r2SCAN+U gives CaYTi2O6 in P21 a mass density of 4.67 g/cm³ and an energy relative to competing phases of -4 meV atom⁻¹.
r2SCAN meta-GGA predicts that HfSnSe₃ in Pnma, orthorhombic has a mass density of 6.30 g/cm³, an energy relative to competing phases of -5 meV atom⁻¹ and a crystal binding energy relative to isolated atoms of 4.56 eV/atom.
r2SCAN+rVV10 gives KCrSe₂ in R3̄m, rhombohedral a mass density of 4.47 g/cm³, an energy relative to competing phases of -63 meV atom⁻¹ and a crystal binding energy relative to isolated atoms of 3.65 eV/atom.
r2SCAN meta-GGA predicts that Pt₄Ge₅ in P2₁/m, monoclinic has a mass density of 12.13 g/cm³, an energy relative to competing phases of 91 meV atom⁻¹, a crystal binding energy relative to isolated atoms of 5.02 eV/atom and a density of states at the Fermi level of 0.31 per eV per atom.
r2SCAN meta-GGA gives BaSr₃Pt₅ in P6̄2m, hexagonal a mass density of 10.22 g/cm³, an energy relative to competing phases of 217 meV atom⁻¹, a crystal binding energy relative to isolated atoms of 4.69 eV/atom and a density of states at the Fermi level of 0.37 per eV per atom.
In experiments on GaSe (hexagonal, P63/mmc), the density is 5.03 g/cm³. vdW-DF-cx gives gallium monoselenide (GaSe) in I4̄, tetragonal a mass density of 5.45 g/cm³ and an energy relative to competing phases of 129 meV atom⁻¹.
r2SCAN meta-GGA predicts that BaAl₂ZrO₆ in I4/mmm, tetragonal has a mass density of 5.94 g/cm³, an energy relative to competing phases of 241 meV atom⁻¹ and a crystal binding energy relative to isolated atoms of 6.41 eV/atom.
r2SCAN+U predicts that MgNiRuO₄ in Imma, orthorhombic has a mass density of 5.40 g/cm³ and an energy relative to competing phases of 54 meV atom⁻¹.
r2SCAN meta-GGA gives Sc₄Mg₃Ag₃ in Amm2, orthorhombic a mass density of 4.41 g/cm³, an energy relative to competing phases of 33 meV atom⁻¹, a crystal binding energy relative to isolated atoms of 3.13 eV/atom and a density of states at the Fermi level of 0.84 per eV per atom.
r2SCAN meta-GGA predicts that antiperovskite MgCo₃C in Pm3̄m, cubic has a mass density of 6.62 g/cm³, an energy relative to competing phases of 53 meV atom⁻¹, a crystal binding energy relative to isolated atoms of 4.65 eV/atom and a density of states at the Fermi level of 0.38 per eV per atom.
As measured, VO2 (Pnma) has a density of 4 g/cm³ (paramontroseite, orthorhombic). r2SCAN+U predicts that paramontroseite vanadium(IV) oxide has a mass density of 4.27 g/cm³.
r2SCAN meta-GGA gives SrSc₃As₃ in C2/m, monoclinic a mass density of 4.50 g/cm³, an energy relative to competing phases of 36 meV atom⁻¹, a crystal binding energy relative to isolated atoms of 4.59 eV/atom and a density of states at the Fermi level of 0.46 per eV per atom.
Experimentally, CaC2 (I4/mmm) has a density of 2.22 g/cm³ (C11 tetragonal). r2SCAN meta-GGA predicts that calcium dicarbide (CaC₂) in I4/mmm, tetragonal has a mass density of 2.23 g/cm³, an energy relative to competing phases of 94 meV atom⁻¹ and a crystal binding energy relative to isolated atoms of 5.91 eV/atom.
r2SCAN meta-GGA gives Zr₄Sb₂O₁₃ in Cc, monoclinic (spin-restricted) a mass density of 6.06 g/cm³ and a crystal binding energy relative to isolated atoms of 6.27 eV/atom.
r2SCAN meta-GGA predicts that Mn₂Co₃Al in P6₃/mmc, hexagonal has a mass density of 6.82 g/cm³, an energy relative to competing phases of 95 meV atom⁻¹, a crystal binding energy relative to isolated atoms of 4.25 eV/atom and a density of states at the Fermi level of 0.40 per eV per atom.
r2SCAN meta-GGA gives Re₂Si in C2/m, monoclinic a mass density of 16.10 g/cm³, an energy relative to competing phases of -33 meV atom⁻¹, a crystal binding energy relative to isolated atoms of 6.84 eV/atom and a density of states at the Fermi level of 0.48 per eV per atom.